Computed values

According to PBE+D3, a sheet of BiSbTe3 has an E_vac − E_VBM of 5.11 eV.
According to PBE+D3(BJ), TaMoS3Se (space group P3m1, No. 156) (+1% biaxial strain in the (0001) plane) has a lattice constant a of 3.289 angstrom, a lattice constant c of 12.16 angstrom, a calculated density of 6.590 g cm⁻³, a mean NN distance of 2.463 angstrom, a minimum distance from Mo to its nearest neighbors of 2.432 angstrom and a longest Mo–neighbour distance in the first coordination sphere of 2.432 angstrom.